r2SCAN+rVV10 gives one HF molecule on free-standing graphene with a 10-atom vacancy cluster (two fused rings) edged by 8 C-H groups (one H per rim carbon) (at the transition state for permeation) a widening of the opening (mean in-plane move of the nearest atoms away from the guest) of 0.08 Å.

r2SCAN+rVV10 predicts that one H2O molecule on free-standing monolayer h-BN with a triangular 16-atom hole (ten B and six N) whose 12 rim atoms are replaced by O (transition state for passage through the defect, whose two faces differ after relaxation, one taken as the upper) has a widening of the opening (mean in-plane move of the nearest atoms away from the guest) of 0.00 Å, a largest displacement of an atom of the sheet of 0.04 Å, a deformation energy of the sheet of 0.01 eV and a net spin moment of 0.00 μB.

r2SCAN+rVV10 predicts that an isolated HCl molecule on defect-free, free-standing hexagonal bilayer SiO2 (at the transition state for permeation) has a widening of the opening (mean in-plane move of the nearest Si atoms away from the guest) of 0.04 Å and a widening of the opening (mean in-plane move of the nearest O atoms away from the guest) of 0.07 Å.